monoclinic HfO₂ (space group P2₁/c), titanium–strontium complex (TiHf–SrHf), charge -1, spin 1/2, about C1 symmetry, nucleus: Ti with 6 O at 1.84 to 2.17 Å, part of the defect, 2.85 Å from the atom with the most spin / HSE (remark: not checked against measurements; this charge is never the stable one) / ⁴⁷Ti quadrupolar coupling constant: -22.4 MHz / ηQ: 0.29
zircon-type HfO₄Si, titanium–boron complex (TiHf–BSi), charge 0, spin 1/2, about Cs symmetry, nucleus: Ti with 8 O at 1.98 to 2.28 Å, part of the defect, 2.03 Å from the atom with the most spin / PBEsol on HSE06 geometries (remark: not checked against measurements; a lower, rearranged state exists) / ⁴⁷Ti quadrupolar coupling constant: 34.2 MHz